Calculated properties

[optB88-vdW//r²SCAN+rVV10] amorphous SiO2 with 4.1 OH per nm², carrying the product of Mo(CO)6 → Mo(CO)5* + CO, H2 adsorbed, 1.45 nm² cell (remark: not checked against measurements; one patch of a glass that a learned potential made; the slab has a lower form): non-dissociative adsorption energy (negative if bound) = -0.10 eV
[optB88-vdW//r²SCAN+rVV10] non-crystalline Si3N4 with 4.3 surface NH2 and 4.3 surface NH per square nanometer, ethanethiol adsorbed, 1.16 nm² cell (remark: not checked against measurements; one patch of a glass that a learned potential made; the slab has a lower form): non-dissociative adsorption energy (negative if bound) = -0.74 eV
[r²SCAN+rVV10] TiN(100) (clean surface), MoCl5 adsorbed on a full inhibitor layer of butanal (bound by butanal → C4H7O* + ½ H2; 5.6 per nm²), less one molecule per cell,, 1.78 nm² cell (remark: not checked against measurements; its electronic state is in doubt; the adsorbed precursor is ionized, so this holds only at about one per cell): non-dissociative adsorption energy (negative if bound) = -1.81 eV
[HSE06-D3(BJ)//r²SCAN+rVV10] amorphous Al2O3 with 7.2 OH per nm², iodoethane adsorbed, 1.11 nm² cell (remark: not checked against measurements; one patch of a glass that a learned potential made; the slab has a lower form): non-dissociative adsorption energy (negative if bound) = -0.77 eV
[rev-vdW-DF2//r²SCAN+rVV10] bare Ru(0001), MoO2Cl2 adsorbed on a full inhibitor layer of pyridine (bound by pyridine → pyridine*; 2.5 per nm²), 1.57 nm² cell (remark: not checked against measurements; the inhibitors move aside, over an unknown barrier): non-dissociative adsorption energy (negative if bound) = -1.87 eV
[optB88-vdW//r²SCAN+rVV10] bare Cu(111), HfCl4 adsorbed on a full inhibitor layer of pyrrole (bound by pyrrole → C4H4N* + ½ H2; 4.0 per nm²), less one molecule per cell,, 1.48 nm² cell (remark: not checked against measurements; the inhibitors move aside, over an unknown barrier): non-dissociative adsorption energy (negative if bound) = -1.82 eV
[HSE06-D3(BJ)//r²SCAN+rVV10] aminated m-HfO2(001) slab carrying bridge-bonded NH2 (3.8 nm⁻²) and bridge-bonded OH (3.8 nm⁻²), (dimethylamino)trimethylsilane adsorbed, 1.06 nm² cell (remark: not checked against measurements; the slab has a lower form): non-dissociative adsorption energy (negative if bound) = -0.86 eV
[rev-vdW-DF2//r²SCAN+rVV10] clean (110) surface of tungsten, Mo(CO)6 adsorbed on a full inhibitor layer of N,N-dimethylaniline (bound by PhNMe2 → C8H10N* + ½ H2; 2.0 per nm²), 1.48 nm² cell (remark: not checked against measurements): non-dissociative adsorption energy (negative if bound) = -0.35 eV
[r²SCAN+rVV10] clean (110) surface of molybdenum, bis(cyclopentadienyl)dihydridomolybdenum adsorbed on a full inhibitor layer of acetic acid (bound by AcOH → C2H3O* + O* + ½ H2; 3.9 per nm²), 1.54 nm² cell (remark: not checked against measurements): non-dissociative adsorption energy (negative if bound) = -0.13 eV